Formula, Functional, Remark, Energy difference between substitutional C and the most stable state of C there [eV], Excess energy of C on an interstitial site over the most favorable C configuration there [eV]
carbon diffusion along the Σ=5 (001) twist boundary of face-centred cubic Cu, RPBE, the same calculation in r2SCAN missed its lab check, 0.71, 0.00